First-principles data

[DFT (PBEsol)] β-cristobalite SiO2 (I-42d), (110) slab, film 7.1 angstroms in thickness: mean distance to the nearest neighbour = 1.584 Å, distance between the film's outermost nuclei = 6.270 Å, shortest distance between two atoms = 1.520 Å
[hybrid DFT (HSE06)] Gd4LuSc3O12 (P-1): magnetic moment = 1.4 μB per atom
[DFT (PBEsol)] FeCu3Co4Mn4Ni4 (I4mm): magnetic moment = 1.3 μB per atom
[RPBE+D3] Ga2PSb (R-3m): density of states within about 0.2 eV of the Fermi level = 0.440 states/eV per atom, mean Fermi velocity = 9.095 10⁵ m/s
[vdW-DF-cx] FeB2 (Pnma), (100) slab, film 9.6 angstroms in thickness (remark: doubtful: it includes the strain energy of another functional's geometry): surface energy = 3.3 J/m²
[MACE-MPA-0+D3(BJ) (machine-learned potential)] tetragonal HfO2, (100) slab, film 5.4 angstroms in thickness: surface energy = 2.0 J/m²
[DFT (PBE)] MgCuO3 (R-3): magnetic moment = 0.2 μB per atom
[PBE0@PBE] beta-Si3N4, (0001) slab, film 5.8 angstroms in thickness: computed band gap = 4.5 eV; vs experiment: bulk Si3N4 (amorphous): band gap = 5.0 eV (298 K)